Simulation summary

monoclinic GaAs3O9 (011) (P21/c) by r2SCAN → surface energy 0.59 J/m²